Calculated properties

When the Fe_Ga–Sn_Ga pair in monoclinic gallium oxide (most stable geometry for each charge state) is calculated with DD-r²SCAN (remark: not checked against measurements), the relaxation volume (charge +1, Fermi level at the valence band top) is 8.0 Å³ and the relaxation volume (charge +1, Fermi level at the conduction band bottom) is 15.2 Å³.
We ran r²SCAN on the N_i–V_Zr pair in zirconium trialuminide (Pm-3m, cubic) and found that its relaxation volume (216-site supercell) is -4.4 Å³, its distance from the defect atom to the nearest Al atom is 1.95 Å, its distance from the N defect atom to the center of the vacant site is 1.89 Å and its Bader charge of the N defect atom is -2.71 e.
When the Mg_Al–Mg_Al pair in α-alumina (most stable geometry for each charge state) is calculated with HSE (remark: the spin is unsure; not checked against measurements), the relaxation volume (charge +1, Fermi level at the valence band top) is 11.8 Å³ and the relaxation volume (charge +1, Fermi level at the conduction band bottom) is 20.0 Å³.
We ran r²SCAN on a Ru_i center in wurtzite beryllium oxide (P6_3mc, hexagonal) (minimum-energy geometry along the jump path) (remark: a rival form or path lies close; not checked against measurements) and found that its relaxation volume (charge +1, Fermi level at the valence band top) is 22.6 Å³ and its relaxation volume (charge +1, Fermi level at the conduction band bottom) is 30.5 Å³.
When a C_i center in Ta4N5 (I4/m, tetragonal) (lowest-energy site, C coordinated by 1 N, host N pushed off lattice sites) is calculated with r²SCAN (remark: rough, from a coarse k-mesh), the relaxation volume is 5.6 Å³.
We ran HSE on the B_Si–F_O pair in zircon-type hafnium silicate (most stable geometry for each charge state) (remark: the pair may not be bound; not checked against measurements) and found that its relaxation volume (charge -2, Fermi level at the valence band top) is 0.7 Å³, its relaxation volume (charge -2, Fermi level at the conduction band bottom) is -7.1 Å³, its slope of the formation energy with tensile biaxial strain in the (001) plane (charge -2, Fermi level at the valence band top) is 55 meV/%, its slope of the formation energy with tensile strain under uniaxial stress along [100] (charge -2, Fermi level at the valence band top, minimum over orientations) is 6 meV/% and its slope of the formation energy with tensile strain under uniaxial stress along [100] (charge -2, Fermi level at the valence band top, maximum over orientations) is 47 meV/%.
We ran r²SCAN on Bi on Ge's site next to Ga on Ge's site in diamond-cubic Ge (Fd-3m) (in its lowest form at each charge) and found that its relaxation volume (charge 0) is 16.6 Å³, its slope of the formation energy with tensile biaxial strain in the (001) plane (charge 0) is -97 meV/% and its slope of the formation energy with tensile strain under uniaxial stress along [110] (charge 0) is -47 meV/%.
We ran HSEsol on the Al_Si–H_i pair in alpha-quartz silica (most stable geometry for each charge state) (remark: not checked against measurements) and found that its relaxation volume (charge +1, Fermi level at the valence band top) is 12.3 Å³ and its relaxation volume (charge +1, Fermi level at the conduction band bottom) is 28.9 Å³.
When the Ti_Zr–O_i pair in m-zirconia (most stable geometry for each charge state) is calculated with r²SCAN (remark: not checked against measurements), the relaxation volume (charge 0) is 4.4 Å³, the slope of the formation energy with tensile biaxial strain in the (001) plane (charge 0) is 138 meV/% and the slope of the formation energy with tensile strain under uniaxial stress along [100] (charge 0) is -38 meV/%.
When a Mo_Ga center in gallium arsenide (most stable geometry for each charge state) is calculated with HSE, the relaxation volume (charge -1, Fermi level at the valence band top) is 2.0 Å³, the relaxation volume (charge -1, Fermi level at the conduction band bottom) is -16.7 Å³, the slope of the formation energy with tensile biaxial strain in the (001) plane (charge -1, Fermi level at the valence band top) is -11 meV/% and the slope of the formation energy with tensile strain under uniaxial stress along [110] (charge -1, Fermi level at the valence band top) is -5 meV/%.
When a Co_Zn center in zinc selenide (most stable geometry for each charge state) is calculated with HSE (remark: not checked against measurements), the relaxation volume (charge 0) is -1.0 Å³, the slope of the formation energy with tensile biaxial strain in the (001) plane (charge 0) is 3 meV/% and the slope of the formation energy with tensile strain under uniaxial stress along [110] (charge 0) is 2 meV/%.
We ran r²SCAN on the C_P–P_In pair in indium phosphide (most stable geometry for each charge state) and found that its relaxation volume (charge 0) is -35.5 Å³, its slope of the formation energy with tensile biaxial strain in the (001) plane (charge 0, minimum over orientations) is 138 meV/%, its slope of the formation energy with tensile biaxial strain in the (001) plane (charge 0, maximum over orientations) is 138 meV/%, its slope of the formation energy with tensile strain under uniaxial stress along [110] (charge 0, minimum over orientations) is 58 meV/% and its slope of the formation energy with tensile strain under uniaxial stress along [110] (charge 0, maximum over orientations) is 79 meV/%.
When the C_Si–Mg_Si pair in 4H-silicon carbide (P6_3mc, hexagonal) (most stable geometry for each charge state) is calculated with HSE (remark: not checked against measurements), the relaxation volume (charge -1, Fermi level at the valence band top) is -2.5 Å³, the relaxation volume (charge -1, Fermi level at the conduction band bottom) is -2.8 Å³, the slope of the formation energy with tensile biaxial strain in the (001) plane (charge -1, Fermi level at the valence band top) is 85 meV/%, the slope of the formation energy with tensile strain under uniaxial stress along [100] (charge -1, Fermi level at the valence band top, minimum over orientations) is 12 meV/% and the slope of the formation energy with tensile strain under uniaxial stress along [100] (charge -1, Fermi level at the valence band top, maximum over orientations) is 61 meV/%.
When S on Sb's site in zinc-blende GaSb (F-43m) (in its lowest form at each charge) is calculated with DD-r²SCAN (remark: not checked against measurements), the relaxation volume (charge +1, Fermi level at the valence band top) is -11.9 Å³, the relaxation volume (charge +1, Fermi level at the conduction band bottom) is 11.4 Å³, the slope of the formation energy with tensile biaxial strain in the (001) plane (charge +1, Fermi level at the valence band top) is 47 meV/% and the slope of the formation energy with tensile strain under uniaxial stress along [110] (charge +1, Fermi level at the valence band top) is 23 meV/%.
When diffusion of interstitial B in Al3Ru2 (I4/mmm, tetragonal) (top of the in-plane migration barrier, (001) plane, B in a 2Ru+3Al environment, host Al off-lattice) is calculated with r²SCAN (remark: rough, from a coarse k-mesh), the relaxation volume is 11.7 Å³.
When Y on Al's site next to interstitial N in wurtzite AlN (P63mc) (in its lowest form at each charge) is calculated with DD-r²SCAN (remark: not checked against measurements), the relaxation volume (charge -1, Fermi level at the valence band top) is 22.2 Å³, the relaxation volume (charge -1, Fermi level at the conduction band bottom) is 15.2 Å³, the slope of the formation energy with tensile biaxial strain in the (001) plane (charge -1, Fermi level at the valence band top) is -760 meV/%, the slope of the formation energy with tensile strain under uniaxial stress along [100] (charge -1, Fermi level at the valence band top, minimum over orientations) is -271 meV/% and the slope of the formation energy with tensile strain under uniaxial stress along [100] (charge -1, Fermi level at the valence band top, maximum over orientations) is -269 meV/%.
When a C_i center in platinum dialuminide (Fm-3m, cubic) (other low-energy geometry: C_Pt with the ejected host Pt off-lattice, C–Al coordination number 6, C offset 0.60 Å from the nearest ideal Pt site) is calculated with r²SCAN (remark: rough, from a coarse k-mesh), the relaxation volume is -5.6 Å³.
We ran HSE on the Fe_Ga–S_N pair in gallium nitride (most stable geometry for each charge state) (remark: not checked against measurements) and found that its relaxation volume (charge 0) is 13.9 Å³, its slope of the formation energy with tensile biaxial strain in the (001) plane (charge 0) is -287 meV/%, its slope of the formation energy with tensile strain under uniaxial stress along [100] (charge 0, minimum over orientations) is -105 meV/% and its slope of the formation energy with tensile strain under uniaxial stress along [100] (charge 0, maximum over orientations) is -94 meV/%.
We ran r²SCAN on a Mn_i center in zircon-type ZrSiO4 (minimum-energy geometry along the jump path) (remark: not checked against measurements) and found that its relaxation volume (charge +3, Fermi level at the valence band top) is 11.6 Å³ and its relaxation volume (charge +3, Fermi level at the conduction band bottom) is 24.8 Å³.
When S on Si's site next to interstitial Cl in diamond cubic Si (Fd-3m) (in its lowest form at each charge) is calculated with r²SCAN, the relaxation volume (charge 0) is 21.2 Å³, the slope of the formation energy with tensile biaxial strain in the (001) plane (charge 0, minimum over orientations) is -215 meV/%, the slope of the formation energy with tensile biaxial strain in the (001) plane (charge 0, maximum over orientations) is -58 meV/%, the slope of the formation energy with tensile strain under uniaxial stress along [110] (charge 0, minimum over orientations) is -159 meV/% and the slope of the formation energy with tensile strain under uniaxial stress along [110] (charge 0, maximum over orientations) is 28 meV/%.
When the Ta_Hf–N_i pair in monoclinic hafnium oxide (most stable geometry for each charge state) is calculated with HSE (remark: the pair may not be bound; not checked against measurements), the relaxation volume (charge +3, Fermi level at the valence band top) is 1.8 Å³ and the relaxation volume (charge +3, Fermi level at the conduction band bottom) is 1.9 Å³.
When the Cl–vacancy complex in titanium (P6_3/mmc, hexagonal) (chlorine with 5 Ti in its first coordination shell) is calculated with r²SCAN (remark: rough, from a coarse k-mesh), the relaxation volume is 8.4 Å³.
When the Pt_Ta–V_Ta pair in WC-type tantalum nitride (minimum-energy geometry along the jump path) is calculated with GGA-PBEsol (remark: not checked against measurements), the relaxation volume is -1.2 Å³.
We ran r²SCAN on the Nb_i–V_Co pair in cobalt disilicide (Fm-3m, cubic) (in a hole beside the vacant site) and found that its relaxation volume (192-site supercell) is 15.6 Å³, its distance from the defect atom to the nearest Si atom is 2.48 Å, its distance from the Nb defect atom to the center of the vacant site is 2.63 Å and its Bader charge of the Nb defect atom is 0.88 e.
We ran r²SCAN on the Ti_Mg–V_O pair in magnesium oxide (most stable geometry for each charge state) (remark: not checked against measurements) and found that its relaxation volume (charge 0) is 4.4 Å³.